Sc4ZnC2Bi (space group No. 187); PBEsol; bulk elastic modulus 87 GPa
IrCuS2 (space group No. 11); SevenNet-0 (machine-learned potential); bulk elastic modulus 103 GPa
Cu2ScMg (space group No. 225); PBEsol; bulk elastic modulus 89 GPa
Cu7Ag2 (space group No. 148); PBEsol; bulk elastic modulus 152 GPa
SnAu8 (space group No. 139); PET-OMAD-S (machine-learned potential); bulk elastic modulus 142 GPa
Be2RaP2 (space group No. 139); PET-MAD-S 1.6 (machine-learned potential); bulk elastic modulus 62 GPa
AgScSe2 (space group No. 164); PET-MAD-S 1.6+D3(BJ) (machine-learned potential); bulk elastic modulus 71 GPa
In6AsP5 (space group No. 157); PET-OMat-S+D3(BJ) (machine-learned potential); bulk elastic modulus 62 GPa
InCo3Sc2 (space group No. 194); PET-OMat-S (machine-learned potential); bulk elastic modulus 113 GPa
ZrCu3NaTe2S2 (space group No. 35); PBEsol; bulk elastic modulus 44 GPa
Ca4Mg (space group P-421c); SevenNet-l3i5 (machine-learned potential); bulk elastic modulus 16 GPa
Hf4Zr2GaSb2 (space group Amm2); PET-MAD-S 1.6 (machine-learned potential); bulk elastic modulus 109 GPa
Ta5Ti2 (space group No. 139); PBEsol; bulk elastic modulus 171 GPa
Hf3PdNi2Al3 (space group P-62m); PET-OMat-S (machine-learned potential); bulk elastic modulus 138 GPa
Cd2SeTe (space group No. 122); PBEsol; bulk elastic modulus 47 GPa
In3CuIr2Mg3 (space group No. 189); PET-MAD-S 1.6 (machine-learned potential); bulk elastic modulus 95 GPa